crystal	system	method	remark	Mo–O bond distance in the adsorbate [Å]
MoO<sub>2</sub>Br<sub>2</sub> adsorbed on (112)-oriented, Si-terminated tetragonal MoSi<sub>2</sub> after prior adsorption of 5.6 I atoms/nm²	lateral cell area: 1.24 nm²	rev-vdW-DF2	the surface itself rearranges; the layer rearranges into a higher form than its reference, and a lower one may exist; the search may have missed a lower arrangement of the layer	2.03